1. BaHfAs2O8 (P-3m1, #164), on the lattice of BaHfP2O8: SCAN (remark: doubtful: a control may not isolate what it is meant to, or may not be quite as described) median optical transition energy E_med 10.70 eV
2. CrNi6Sb (P4/mmm, #123), +0.8% uniaxial strain along [110]: DFT-r2SCAN average DOS within approximately ±0.2 eV of the Fermi level 0.923 states/eV per atom, electron spin polarization in an energy window around EF 36.09 %, maximum local spin moment 2.610 Bohr magnetons